Calculations on monoclinic CoSn₃ (P2₁/m, monoclinic) with DFT-r2SCAN yield a d ln μ/d ln V of the magnetic moment μ of 3.25 and a bulk modulus −V(∂P/∂V) of 68.5 GPa.